Calculated properties

Q: What does HSE06+D3 give for a sheet of InS [R-3m] (2 layers)?
A: The electron affinity is 4.39 eV.

Q: What does TM give for the Al6CoGa2 (001) surface [Immm] (18.7 Å thick) (remark: doubtful: it includes the strain energy of another functional's geometry)?
A: The surface energy γ is 1.14 J m⁻².

Task: estimate the hybrid DFT (HSE06) result for a neutral C vacancy (VC) (next to 6 Ta) in As2C2HfTa3 [P3m1] (cell size N_atoms = 32).
Answer: electronic DOS in a window of about ±0.4 eV centered on the Fermi energy 0.258 states/eV per atom

Q: What does DFT (PBEsol) give for a neutral Cl vacancy (VCl) in Cl2CoH6N2 [Imma] (vs. pure elements, 44 atoms/cell)?
A: The formation energy E_f is 2.87 eV.